DFT results

Cs2NaInBr6 (space group Fm-3m)
functional: BEEF-vdW
Voigt–Reuss–Hill shear modulus: 9.00 GPa
VRH Young's modulus: 22.61 GPa
single-crystal elastic constant C11: 28.70 GPa
single-crystal elastic constant C12: 8.85 GPa
single-crystal elastic constant C44: 8.43 GPa

Ga5NAs3P (space group R3m)
functional: PET-OMat-S (machine-learned potential)
Voigt–Reuss–Hill shear modulus: 36.36 GPa
VRH Young's modulus: 92.89 GPa
single-crystal elastic constant C11: 114.9 GPa
single-crystal elastic constant C12: 54.14 GPa
single-crystal elastic constant C13: 33.28 GPa
single-crystal elastic constant C33: 155.3 GPa

Al₄Fe₅Cr (space group #123)
functional: MACE-MPA-0 (machine-learned potential)
Voigt–Reuss–Hill shear modulus: 94.44 GPa
VRH Young's modulus: 231.6 GPa
single-crystal elastic constant C11: 216.8 GPa
single-crystal elastic constant C12: 103.9 GPa
single-crystal elastic constant C13: 104.8 GPa
single-crystal elastic constant C33: 207.8 GPa

CaH₂ (space group #129)
functional: GGA-PBEsol
Voigt–Reuss–Hill shear modulus: 33.75 GPa
VRH Young's modulus: 81.44 GPa
νH: 0.207
aggregate compressional wave velocity VP: 6.767 km/s
polycrystalline transverse sound velocity: 4.115 km/s
Debye temperature from elastic constants: 596.4 K

CaSn2S3 (space group P-3m1)
functional: GGA-PBEsol
Voigt–Reuss–Hill shear modulus: 33.68 GPa
VRH Young's modulus: 85.50 GPa
single-crystal elastic constant C11: 102.1 GPa
single-crystal elastic constant C12: 33.34 GPa
single-crystal elastic constant C13: 47.78 GPa

Sn₂Mg₂PAs₃ (space group #38)
functional: MACE-MPA-0 (machine-learned potential)
Voigt–Reuss–Hill shear modulus: 13.07 GPa
VRH Young's modulus: 35.83 GPa
ω_max(Γ) of the simulation cell: 446.2 cm-1
configurational energy (C2 ordering taken as zero): 48.02 meV atom⁻¹
νH: 0.370
aggregate compressional wave velocity VP: 3.957 km/s

BiCuCa (space group #216)
functional: PET-OMat-S (machine-learned potential)
Voigt–Reuss–Hill shear modulus: 27.27 GPa
VRH Young's modulus: 69.40 GPa
energy relative to the P63/mmc phase: -15.40 meV atom⁻¹
νH: 0.273
aggregate compressional wave velocity VP: 3.557 km/s
polycrystalline transverse sound velocity: 1.989 km/s

WTa2Si2C5 (space group R3m)
functional: PET-OMAD-S (machine-learned potential)
Voigt–Reuss–Hill shear modulus: 74.45 GPa
VRH Young's modulus: 200.3 GPa
single-crystal elastic constant C11: 340.1 GPa
single-crystal elastic constant C12: 129.6 GPa
single-crystal elastic constant C13: 153.2 GPa
single-crystal elastic constant C33: 404.5 GPa